| Compound | System | Method | Remark | Result |
|---|---|---|---|---|
| F/Al(110) with 4.4 F atoms nm⁻² adsorbed on the originally clean surface | removal of one surface atom as AlF2(g), A = 0.90 nm² per surface cell | r2SCAN+rVV10 | not checked against measurements; a rebuilt layer, which a real surface needn't reach; an upper bound | energy cost of removal at the easiest site found, with any ligands abstracted from the surface 3.72 eV |
| alpha-Al2O3 | C_Al–N_O pair, charge -1, spin 1/2, about C1 symmetry, nucleus: Al with 6 O at 1.75 to 2.13 Å, 3.12 Å from the atom with the most spin | HSE06 | this charge is never the stable one; the sign means little, as η is near 1 | ²⁷Al C_Q -8.07 MHz; electric field gradient asymmetry parameter 0.95 |